Computed values

| Crystal | Space group | System | Theory | Result |
|---|---|---|---|---|
| C6H6N2O4Se | Cc | lattice parameters set to C6H6N2O4S values | HSE06+D3 | average nearest-neighbor distance 1.210 Å; average distance from the Se site to its 4 nearest neighbors 1.726 Å |
| Np1 O5 S1 | - | two-dimensional structure, biaxial strain ε∥ = +3.6% | DFT-PBEsol | average nearest-neighbor distance 1.637 Å; thickness t measured between outermost atomic centres 3.397 Å; shortest O nearest-neighbour distance 1.549 Å; longest O–X distance (X = first-shell neighbor) 1.748 Å |
| ordered BeHg0.5Zn0.5Te0.5Se1.5 | Cm | ε_biax = +1.6% in the (001) plane, all other strains zero | DFT-r2SCAN | average nearest-neighbor distance 2.417 Å; shortest Be nearest-neighbour distance 2.275 Å; longest Be–X distance (X = first-shell neighbor) 2.525 Å |
| BaSrPb | P4/nmm | on the lattice of BaCaPb | DFT-r2SCAN | average nearest-neighbor distance 3.347 Å; average distance from the Sr site to its 4 nearest neighbors 3.338 Å |
| Ag1 Cs2 F6 Rb1 | Fm-3m | lattice parameters set to Cs2RbCuF6 values | DFT-r2SCAN | average nearest-neighbor distance 2.335 Å; average distance from the Ag site to its 6 nearest neighbors 2.055 Å |
| As1 Ga5 N2 P2 | Imm2 | +2% strain along [010], no Poisson relaxation | DFT-r2SCAN | average nearest-neighbor distance 2.201 Å; shortest P nearest-neighbour distance 2.320 Å; longest P–X distance (X = first-shell neighbor) 2.333 Å |
| Cu1 Fe1 O3 Se1 Sr2 | P4/nmm | lattice parameters set to Ca2CuFeO3Se values | DFT-PBEsol | average nearest-neighbor distance 2.162 Å; first-shell ⟨d⟩ at the Sr site 2.445 Å |
| Ca2 Li1 O6 Ru1 | I4/m | +1.6% strain along [110], no Poisson relaxation | DFT-r2SCAN | average nearest-neighbor distance 1.994 Å; shortest Ca nearest-neighbour distance 2.405 Å; longest Ca–X distance (X = first-shell neighbor) 2.660 Å |
| IrNiCu2 | C2/m | +2% biaxial strain in the (100) plane, other dimensions held | DFT-r2SCAN | average nearest-neighbor distance 2.574 Å; shortest Ni nearest-neighbour distance 2.564 Å; longest Ni–X distance (X = first-shell neighbor) 2.617 Å |
| Cd1 Cu2 Ge1 Te4 | I-42m | +4.5% shear deformation between [110] and [001] | DFT-r2SCAN | average nearest-neighbor distance 2.605 Å; shortest Cd nearest-neighbour distance 2.833 Å; longest Cd–X distance (X = first-shell neighbor) 2.849 Å |
| ordered Sn2BTe0.5Se0.5 | P-6m2 | lattice parameters set to Sn4C2TeSe values | DFT-r2SCAN | average nearest-neighbor distance 2.621 Å; average distance from the B site to its 6 nearest neighbors 2.493 Å |
| Cu2 O1 | Imma | ε_biax = +1% in the (010) plane, all other strains zero | DFT-r2SCAN | average nearest-neighbor distance 1.862 Å; shortest O nearest-neighbour distance 1.858 Å; longest O–X distance (X = first-shell neighbor) 1.869 Å |
| SbCuTe2 | P21/m | on the lattice of NbCuTe2 | DFT-r2SCAN | average nearest-neighbor distance 2.596 Å; average distance from the Sb site to its 9 nearest neighbors 3.111 Å |
| O8 Sn1 Ta3 | P2 | lattice parameters set to V3SnO8 values | DFT-r2SCAN | average nearest-neighbor distance 1.952 Å; average distance from the Ta site to its 6 nearest neighbors 2.010 Å |
| Ir1 Rh1 Sr2 Zn4 | Amm2 | +1.12% shear deformation between [001] and [100] | DFT-r2SCAN | average nearest-neighbor distance 2.680 Å; shortest Ir nearest-neighbour distance 2.544 Å; longest Ir–X distance (X = first-shell neighbor) 2.556 Å |
| Hf3 O18 Si3 Y4 | Cm | lattice parameters set to Y4Hf3Ti3O18 values | DFT-r2SCAN | average nearest-neighbor distance 1.895 Å; average distance from the Si site to its 6 nearest neighbors 1.929 Å |